compound & symmetry & method & computed band gap [eV] & experiment \\
\hline
GeSiTa & P4/mmm, no. 123 & r2SCAN meta-GGA & 0.00 & GeSiTa (phase not stated): band gap 0 eV (metallic, no gap) \\